Computed values

Crystal; Space group; Case; Method; Result
Na3NiAu2Bi3; P-62m, No. 189; -; r2SCAN meta-GGA; net magnetic moment 0.00 μB per atom
HfTiO4 (hafnium titanate); P-1, No. 2; interstitial H (H_i); r2SCAN, against HSE06's band edges; "defect's donor level, below the conduction-band bottom 0.87 eV; defect's deepest level, from the nearer band edge 0.87 eV; defect's acceptor level, above the valence-band top 4.30 eV; formation energy of interstitial H⁺ at the valence-band top, from H2 gas -2.24 eV"
ZnBe4Te5; I-4, No. 82; -; r2SCAN+rVV10; formation energy -0.47 eV per atom
GdSc22CrTe12S24; Pmm2, No. 25; -; r2SCAN+rVV10; volume 24.8 Å³ per atom
wurtzite-derived zinc antimony nitride; -; -; r2SCAN+rVV10; bulk modulus 153 GPa
MgZrN2; I4_1/amd, No. 141; -; DFT (PBEsol); formation energy -1.50 eV per atom
Mg3Zn5Pt4O16; P2/m, No. 10; -; HSE06 hybrid DFT; calculated band gap 2.69 eV
Ba12Zn11Zr2SnS28; P1; -; HSEsol; calculated band gap 1.79 eV
Sm3AlS6; Cmc21; -; r2SCAN meta-GGA; formation energy -2.14 eV per atom
MgCoSnO4; Imma, No. 74; -; r2SCAN meta-GGA; "density 5.48 g/cm³; energy above competing phases 36 meV/atom; cohesive energy 4.97 eV/atom"
Re3TcC2; P-6m2; -; r2SCAN meta-GGA; "density 16.40 g/cm³; energy above competing phases 69 meV/atom; cohesive energy 7.37 eV/atom; states at Fermi level 0.43 per eV per atom"
Fe8TiO14; R3; -; r2SCAN+U; formation energy -1.89 eV per atom